a complex of added H and an As dangling bond (back bonds to two Ga and one In) in the vicinity of the Al$_{2}$O$_{3}$–In$_{0.5}$Ga$_{0.5}$As(110) interface (1.0 Å into the In0.5Ga0.5As from interface 2, the lower (110) face of In0.5Ga0.5As against Al2O3) was studied in HSE06 (remark: one site in one model; a lower structure may be missing; not checked against measurements), where its binding energy with respect to atomic H (positive = exothermic binding), q = 0 → 0 equals 2.53 eV, its binding energy with respect to atomic H (positive = exothermic binding), q = -1 → -1 equals 1.02 eV, its H BE w.r.t. isolated atom (Fermi level at In$_{0.5}$Ga$_{0.5}$As VB maximum, positive = bound) equals 2.41 eV, its H removal energy referenced to the free atom at E$_{F}$ = (E$_{c}$ + E$_{v}$)/2 of In$_{0.5}$Ga$_{0.5}$As (positive if bound) equals 2.15 eV and its binding energy with respect to free atomic hydrogen for a Fermi level at the In$_{0.5}$Ga$_{0.5}$As conduction-band edge (positive means favourable) equals 1.89 eV.
the gas-phase ion-pair formation e⁻ + Hf(NH2)2(NMe2) → Hf(NH2)(NMe2)⁺ + NH2⁻ + e⁻ was studied in PBE0-D3(BJ)//ωB97X-D3(BJ) (remark: not checked against measurements), where its thermodynamic threshold (T = 0 K) equals 9.68 eV.
the reaction RuCp2* + O* → Ru(Cp)* + cyclo[CH(O)CHCHCHCH]* on Ru(0001) precovered with 5.0 O per nm² (1.59 nm² cell) was studied in optB88-vdW//rev-vdW-DF2 (remark: the same calculation in rev-vdW-DF2 missed its lab check on clean surfaces' barriers; a lower path, on which other bonds change too, may exist; the barrier may be too low, as DFT didn't follow the whole path; only an estimate, as no saddle converged), where its reaction barrier referenced to the separately adsorbed reactants equals 1.87 eV.
*SiH$_{2}$Br → *SiHBr + *H over Mo(321) was studied in harmonic transition-state theory on optB88-vdW//rev-vdW-DF2 (remark: the same calculation in rev-vdW-DF2 missed its lab check on barriers; the saddle has no imaginary mode on a rigid slab), where its log10 k$_{f}$(200 °C) in s⁻¹ equals 12.4, its log10 k$_{f}$(300 °C) in s⁻¹ equals 12.4, its log10 k$_{f}$(400 °C) in s⁻¹ equals 12.4 and its log10 of the backward rate constant in site⁻¹ s⁻¹ at 300 °C and unit coverages equals 6.2.
The B–Mg complex (BSi–MgSi) in alpha-quartz silica (charge -2, spin 1/2, about C1 symmetry, nucleus: Si with 4 O at 1.59 to 1.63 Å, 3.09 Å from the atom with the most spin) was studied in r²SCAN on HSE06 geometries (remark: the isotropic part lacks core polarization), where its Si-29 contact hyperfine constant equals 2.65 MHz and its A$_{dip}$(²⁹Si) (A∥ = A$_{iso}$ + 2A_dip) equals -0.52 MHz.
Within r2SCAN, an O atom (bonded to 2 Ga and 1 Zn; 3.72 Å from the defect) at interstitial H (charge +1; as a hydroxyl; nearest metals In at 2.6 Å, Zn at 2.7 Å, Zn at 2.7 Å, Zn at 2.7 Å and Ga at 3.3 Å) in InGaZnO$_{4}$ in a low-density amorphous state at 5.24 g/cm³ (remark: such values missed their lab check; a learned potential made the glass) is found to have a ¹⁷O quadrupolar coupling constant C_Q of 5.37 MHz and an electric-field-gradient (EFG) asymmetry η of 0.31.
gaseous BEt2⁺ (singlet, cation of: diethylboron) was studied in ωB97X-D3(BJ), where its Hirshfeld atomic charge of B equals 0.49 e and its Hirshfeld charge on each ethyl group equals 0.25 e.
Within HSE06 on r²SCAN geometries, an O atom (bonded to 1 In and 3 Zn; 3.58 Å from the defect) at an O vacancy (charge +2; the missing O was bonded to 2 In and 2 Zn; nearest metals In at 2.1 Å, Zn at 2.6 Å, Zn at 2.6 Å, In at 2.7 Å and Zn at 3.2 Å) in amorphous indium-zinc oxide (1:3 In:Zn) (remark: such values missed their lab check; a learned potential made the glass; includes a lasting rearrangement of the glass) is found to have a ¹⁷O quadrupolar coupling constant C_Q of 1.69 MHz.
the surface reaction MoH$_{2}$(ads) + H(ads) → MoH(ads) + H$_{2}$(ads) on Mo/N-terminated β-Mo$_{2}$N(001) was studied in optB88-vdW//rev-vdW-DF2 (remark: this method puts whole depositions too far uphill), where its surface reaction energy ΔE, each adsorbate in its own cell equals 0.84 eV.
An O atom (bonded to 2 In, 1 Ga and 1 Zn; 3.93 Å from the defect) at interstitial H (charge +1; as a hydroxyl; nearest metals Ga at 2.5 Å, Ga at 2.5 Å, In at 2.6 Å, Ga at 2.7 Å and In at 3.1 Å) in amorphous indium gallium zinc oxide with an atomic ratio of In:Ga:Zn = 2:2:1 was studied in LAK on r²SCAN geometries (remark: such values missed their lab check; a learned potential made the glass; the sign means little, as η is near 1), where its ¹⁷O quadrupolar coupling constant C_Q equals 3.06 MHz.
wurtzite AlN with 41.7% Gd on the cation sublattice (stress-free, one quasi-random Al28Gd20N48 cell, uniform polarization reversal through the layered hexagonal structure) was studied in r2SCAN (remark: not checked against measurements), where its activation barrier for ferroelectric switching equals 202.6 meV per formula unit and its relative energy of the reversed state (initial state = 0, dopants not redistributed) equals -7.6 meV per formula unit.
Within HSE06 ΔSCF on r²SCAN+rVV10 geometries, an N atom (in AlCl2H5HfN3; bonded to 2 H, Al and Hf) of the adsorbed product of the step Hf-N-H* + AlCl3 → Hf-N-AlCl2* + HCl (earlier: HfCl4 binds at N-H and loses Cl as HCl, then NH3 replaces the grafted group's Cl with NH2, releasing HCl (three times)) on β-Si$_{3}$N$_{4}$(0001) surface with 6.0 NH$_{2}$ and 6.0 NH groups per nm² (coverage 0.67 per nm²) (remark: not checked against measurements; the product may have lower forms) is found to have a N 1s CLS relative to N coordinated to 3 H in an isolated NH$_{3}$ molecule of -3.39 eV.
Within optB88-vdW//rev-vdW-DF2, CH3C(CH2)NH2 adsorbed on Ni-terminated δ-Ni2Si(100) (axes b < a < c) (remark: the same calculation in rev-vdW-DF2 missed its lab check) is found to have a surface binding energy of the adsorbate, E$_{b}$ (negative if bound) of -1.86 eV and a formation energy relative to CH$_{4}$(g), NH$_{3}$(g) and H$_{2}$(g) of 1.36 eV.
Within RPBE, the (101)[010] symmetric tilt grain boundary in WSi$_{2}$ with the C11b structure (remark: not checked against measurements) is found to have an E$_{GB}$ of 0.669 J m⁻².
Within harmonic transition-state theory on optB88-vdW//rev-vdW-DF2, CuI_ads → Cu_ads + I_ads on θ-CuAl$_{2}$(001), Al-terminated (remark: the same calculation in rev-vdW-DF2 missed its lab check on barriers; the surface itself rearranges; the saddle has no imaginary mode on a rigid slab) is found to have a log10 of the backward rate constant in site⁻¹ s⁻¹ at 300 °C and unit coverages of 11.6.
Within HSE06 ΔSCF, the mean line of the regular O atoms inside the amorphous SiO2 in a stack of o-Hf$_{0.5}$Zr$_{0.5}$O$_{2}$(100) on a-SiO$_{2}$ (remark: one small model of the interface; the alloy is an ordered stand-in; includes this model's interface dipole) is found to have a ΔBE(O 1s) vs. the o-Hf$_{0.5}$Zr$_{0.5}$O$_{2}$ interior mean of 1.84 eV.
Within LAK with a full core hole on r²SCAN geometries, an O atom (neighbours Ga at 1.89 Å (which has 5 O), Ga at 2.05 Å (5 O), Ga at 2.07 Å (4 O), Ga at 2.16 Å (5 O); 3.45 Å from the defect) at an O vacancy (charge +2; the missing O was bonded to 3 Ga; nearest metals Ga at 2.4 Å, Ga at 2.5 Å, Ga at 2.6 Å, Ga at 3.5 Å and Ga at 3.5 Å) in Ga$_{2}$O$_{3}$ with an amorphous structure (1 eV broadening, energy scale calibrated to ZnO's measured peak) (remark: not checked against measurements; a learned potential made the glass; includes a lasting rearrangement of the glass) is found to have an O K-edge absorption intensity at the top of peak 1 of 3 (as a cross section) of 1.13 Mb, a maximum cross-section σ$_{max}$ of O K-edge absorption peak 2 of 3 of 0.67 Mb and a σ$_{abs}$ at the 3rd of 3 O K-edge peaks of 0.95 Mb.
One Xe atom in hydrogenated amorphous silicon carbon nitride (SiCN:H) with 21 at.% H (model composition Si$_{46}$N$_{32}$C$_{26}$H$_{28}$) (at one cell's bottleneck, in a ring of 6 Si, 3 C and 3 N atoms, centred 1 Å from the nearest atom of the undisturbed glass, closest contact Xe to H 2.07 Å) was studied in r²SCAN+rVV10 (remark: not checked against measurements; the glass is a bond-switching model), where its permeation barrier (highest point on the lowest-barrier path through the glass, relative to the free gas) equals 7.48 eV, its migration barrier from the lowest-energy site to the highest saddle point on the most favorable path through the glass equals 7.18 eV and its zero-point contribution to the permeation barrier equals 0.02 eV.
An O atom (bonded to H and C) of intact adsorbed hexafluoroacetylacetone (enol) on bare Si0.5Ge0.5(100), with buckled dimers (p(2×2)) (coverage 0.82 per nm²) was studied in PBEsol ΔSCF on r²SCAN+rVV10 geometries (remark: not checked against measurements; one random arrangement of the alloy), where its core-level O 1s binding-energy shift (relative to O bonded to H and C in gaseous Hhfac) equals -2.64 eV.
Within scalar-relativistic r²SCAN, the Mo + Pt system (two neutral atoms in free space) (lowest electronic state found, head-on collision, by centre-of-mass energy) (remark: not checked against measurements; lacks spin-orbit coupling, which matters here) is found to have a minimum approach distance at an energy of 1 eV of 1.808 Å, a minimum approach distance at an energy of 3 eV of 1.742 Å, a minimum approach distance at an energy of 10 eV of 1.606 Å, a minimum approach distance at an energy of 30 eV of 1.419 Å and a minimum approach distance at an energy of 100 eV of 1.182 Å.
Within r²SCAN-D4//ωB97X-D3(BJ), the OH⁺ + Ir(OH) + 2e⁻ fragmentation channel of gas-phase Ir(OH)$_{2}$ under electron impact (remark: not checked against measurements; a ground state's spin is unsure) is found to have a thermodynamic threshold (T = 0 K) of 17.12 eV.
Within ωB97X-D3(BJ), the reactant complex of the gas-phase reaction MoH2Cp2 + Si(OSiH3)3 → MoHCp2 + SiH(OSiH3)3 (doublet; second reactant: a molecular model of an E′ centre, which is a threefold Si with an unpaired electron; surface modeled: silica) is found to have an entropy change from the isolated reactants at 298 K and 1 bar of -209.6 J/(mol K), a length of the additional Mo-Si bond between the two reactants of 2.42 Å, an order of the additional molybdenum-silicon bond between the two reacting species from Mayer analysis of 0.84, a length of the additional H-Si bond between the two reactants of 2.01 Å, an order of the additional hydrogen-silicon bond between the two reacting species from Mayer analysis of 0.18 and a q$_{Hirshfeld}$ (first reactant fragment) of 0.25 e.
Within DD-PBE0 + transition-state theory with r²SCAN prefactors, hydrogen interstitial (H_i) in a-In-Ga-Zn-O with In:Ga:Zn = 2:3:1 (174-atom sample no. 4) (remark: a learned potential made the glass; the activation energy is too high, to judge by measurements) is found to have an E$_{a}$ of defect diffusion in charge state +1, 100–400 °C of 1.26 eV and an Arrhenius pre-exponential of the diffusivity as log10(D$_{0}$ in cm²/s), q = +1, T = 100–400 °C of -2.2.
Within r²SCAN ΔSCF on HSE06 geometries, a C atom (bonded to 1 C at 1.57 Å and 3 Si at 1.94 to 1.95 Å; 1.7 Å from the defect's centre; 3.2 Å into the 4H-SiC from the interface at the C face (000-1) of 4H-SiC) at a Si vacancy (charge +1; spin moment 1 μB; 3.9 Å into the 4H-SiC from the interface at the C face (000-1) of 4H-SiC) in a stack of SiO2 on the polar faces of 4H-SiC (model 4) (remark: atoms' shifts narrowly missed their lab check; one small model of the interface; the mean of any spin-split line; atoms move off their sites) is found to have a C 1s CLS vs. the mean BE inside defect-free 4H-SiC of 1.22 eV.